C7H5KO5S (P-1) was studied in r2SCAN+rVV10, where its quadrupole coupling size (S) equals 3.01 MHz and its highest NQR line (S) equals 1.51 MHz. Within r2SCAN+rVV10, Bi2ScBa (C2/m) is found to have a quadrupole coupling size (Sc) of 8.34 MHz and a highest NQR line (Sc) of 1.69 MHz.